Calculated properties

rVV10 predicts that WPtS2Se2 (P2/m) has a ⟨dNN⟩ (W site, 6-fold coordination) of 2.494 Å. DFT (PBE) gives HfNbW2O8 (C2/m) a ⟨dNN⟩ (W site, 6-fold coordination) of 2.029 Å. DFT (PBE) gives Zr3Ti3WN7 (#8) a ⟨dNN⟩ (W site, 6-fold coordination) of 2.216 Å.